Calculations on Cd3SiO5 [P4/nmm] with r2SCAN+rVV10 yield a ΔE<sub>f</sub> of -1.93 eV atom⁻¹. Calculations on NdCuS<sub>2</sub> [No. 14] with r2SCAN meta-GGA yield a ΔE<sub>f</sub> of -1.61 eV atom⁻¹. Calculations on Zr<sub>3</sub>Cd<sub>3</sub>N [No. 227] with r2SCAN+rVV10 yield a ΔE<sub>f</sub> of -0.70 eV atom⁻¹. With r2SCAN meta-GGA, we obtain for Ba7MgMn4Fe4O24 [Cm] a ΔE<sub>f</sub> of -2.28 eV atom⁻¹. With DFT (PBEsol), we obtain for Zr<sub>8</sub>C<sub>4</sub>N<sub>3</sub> [No. 12] a ΔE<sub>f</sub> of -1.34 eV atom⁻¹. Calculations on DyNi2P2 [I4/mmm] with DFT (PBEsol) yield a ΔE<sub>f</sub> of -1.13 eV atom⁻¹. Calculations on BaV<sub>2</sub>N<sub>4</sub> [No. 162] with r2SCAN meta-GGA yield a ΔE<sub>f</sub> of -1.19 eV atom⁻¹. With r2SCAN meta-GGA, we obtain for ZrZn<sub>2</sub>Sn [No. 123] a ΔE<sub>f</sub> of -0.35 eV atom⁻¹. With r2SCAN meta-GGA, we obtain for TiNb<sub>2</sub>N [No. 129] a ΔE<sub>f</sub> of -0.85 eV atom⁻¹. With r2SCAN meta-GGA, we obtain for HoPt<sub>7</sub> [No. 225] a ΔE<sub>f</sub> of -0.55 eV atom⁻¹. With r2SCAN meta-GGA, we obtain for Sc4GeSe3 [P2/c] a ΔE<sub>f</sub> of -1.66 eV atom⁻¹. With r2SCAN+rVV10, we obtain for CsNi2Se2 [C2/m] (no spin) a ΔE<sub>f</sub> of -0.62 eV atom⁻¹. With r2SCAN+D4, we obtain for Ge2Se [Cmcm] a ΔE<sub>f</sub> of -0.12 eV atom⁻¹. Calculations on Ba<sub>5</sub>Ta<sub>4</sub>O<sub>15</sub> [No. 164] with r2SCAN meta-GGA yield a ΔE<sub>f</sub> of -3.32 eV atom⁻¹. With r2SCAN+rVV10, we obtain for Pd<sub>2</sub>S<sub>3</sub> [No. 59] a ΔE<sub>f</sub> of -0.31 eV atom⁻¹. With r2SCAN meta-GGA, we obtain for Bi<sub>2</sub>MgO<sub>4</sub> [No. 12] a ΔE<sub>f</sub> of -1.72 eV atom⁻¹.